{"formula": "WMoSi4", "sg": "P21/m", "case": "(010) surface, 4.5-Å-thick slab", "xc": "PBEsol", "E_surf [J/m^2]": 2.4}
{"formula": "WRuO4", "sg": "Cmmm", "case": "(100) surface, 6.8 Å film", "xc": "PBE", "remark": "doubtful: it includes the strain energy of another functional's geometry", "E_surf [J/m^2]": 1.0}
{"formula": "SrBiO2Br", "sg": "Cmcm", "case": "(100) surface, 8.8-Å-thick slab", "xc": "MACE-MPA-0 (machine-learned potential)", "E_surf [J/m^2]": 0.9}
{"formula": "WMo3", "sg": "C2/m", "case": "(100) surface, 13.3 Å film", "xc": "MACE-MPA-0 (machine-learned potential)", "E_surf [J/m^2]": 2.9}
{"formula": "NaCl-type aluminum arsenide", "case": "(001) surface, 7.9-Å-thick slab", "xc": "PET-OMAD-S (machine-learned potential)", "E_surf [J/m^2]": 0.6}
{"formula": "In3AlGaP5", "sg": "Cm", "case": "(010) surface, 4.0-Å-thick slab", "xc": "AM05", "remark": "doubtful: it includes the strain energy of another functional's geometry", "E_surf [J/m^2]": 0.6}
{"formula": "hexagonal cadmium telluride", "case": "(10-10) surface, 16.2-Å-thick slab", "xc": "bond-order (force field)", "E_surf [J/m^2]": 0.5}
{"formula": "baddeleyite titanium dioxide", "case": "(001) surface, 10.0-Å-thick slab", "experiment": "TiO2 (rutile, P42/mnm): mean surface energy 2.2 J/m² (surface enthalpy)", "xc": "PBE", "remark": "doubtful: the cells may differ in a second way, such as a distortion that only some of them made, so their differences needn't come from the stated change", "E_surf [J/m^2]": 0.5}
{"formula": "CoWP", "sg": "Pnma", "case": "(010) surface, 3.7-Å-thick slab", "xc": "rev-vdW-DF2", "remark": "doubtful: it includes the strain energy of another functional's geometry", "E_surf [J/m^2]": 2.6}
{"formula": "delta-TiH2", "sg": "Fm-3m", "case": "(111) surface, 12.8 Å film", "xc": "PBE", "E_surf [J/m^2]": 1.3}
{"formula": "rutile SnO2", "sg": "P42/mnm", "case": "(100) surface, 4.8 Å film", "xc": "PBEsol", "E_surf [J/m^2]": 1.3}
{"formula": "orthorhombic nickel germanide", "sg": "Pnma", "case": "(100) surface, 10.5-Å-thick slab", "xc": "SevenNet-l3i5 (machine-learned potential)", "E_surf [J/m^2]": 1.3}
{"formula": "Cu3Sn", "sg": "P63/mmc", "case": "(0001) surface, 8.5-Å-thick slab", "xc": "PBEsol", "E_surf [J/m^2]": 1.1}
{"formula": "L11 NiCu", "sg": "R-3m", "case": "(11-20) surface, 3.8 Å film", "xc": "PBEsol", "E_surf [J/m^2]": 2.8}
{"formula": "wurtzite ZnS", "sg": "P63mc", "case": "(11-20) surface, 7.7 Å film", "xc": "PET-MAD-S 1.6 (machine-learned potential)", "E_surf [J/m^2]": 0.5}
{"formula": "TiAl3-type NbGa3", "case": "(100) surface, 7.5-Å-thick slab", "xc": "PBE", "remark": "doubtful: it includes the strain energy of another functional's geometry", "E_surf [J/m^2]": 1.5}
{"formula": "CrSi2", "sg": "I4/mmm", "case": "(110) surface, 10.9 Å film", "xc": "PBEsol", "remark": "doubtful", "E_surf [J/m^2]": 2.3}
{"formula": "Pt2GeSi", "sg": "Pmn21", "case": "(100) surface, 7.3-Å-thick slab", "xc": "PBE", "remark": "doubtful: it includes the strain energy of another functional's geometry", "E_surf [J/m^2]": 1.4}
{"formula": "InGa2PAs2", "sg": "P3m1", "case": "(11-20) surface, 4.0-Å-thick slab", "xc": "PET-OMAD-S+D3(BJ) (machine-learned potential)", "E_surf [J/m^2]": 0.8}
{"formula": "ilmenite sodium antimonate", "sg": "R-3", "case": "(11-20) surface, 10.7-Å-thick slab", "xc": "rSCAN", "remark": "doubtful: it includes the strain energy of another functional's geometry", "E_surf [J/m^2]": 1.2}
{"formula": "KScSTe", "sg": "R3m", "case": "(11-20) surface, 6.1-Å-thick slab", "xc": "PET-OMat-S (machine-learned potential)", "E_surf [J/m^2]": 0.4}
{"formula": "LiBC", "sg": "P63/mmc", "case": "(11-20) surface, 6.9 Å film", "xc": "PET-OMAD-S (machine-learned potential)", "E_surf [J/m^2]": 3.0}
{"formula": "tantalum pentoxide", "sg": "Cmmm", "case": "(010) surface, 19.7-Å-thick slab", "xc": "r2SCAN", "E_surf [J/m^2]": 0.8}
{"formula": "HfZr2N3", "sg": "Immm", "case": "(001) surface, 19.3 Å film", "xc": "PBEsol", "E_surf [J/m^2]": 2.8}